Calculated properties

## diffusion of the Si self-interstitial along the coincidence interface of B20 CoSi(001) with Ti-terminated TiN(111), matched at 6:15 surface cells, rotated by 0°, TiN strained by 1.5% and -2.4%
r2SCAN results
remark: this method missed its lab check; an idealized interface; the host has moments that may be an artifact; not relaxed in its magnetic state; the defect's lowest form includes an antisite, and might come apart; the interface was relaxed in a higher electronic state
lowest activation energy for migration along the boundary minus that in the bulk: 1.36 eV
migration barrier in the easiest direction minus the bulk's, plus the segregation energy: -3.24 eV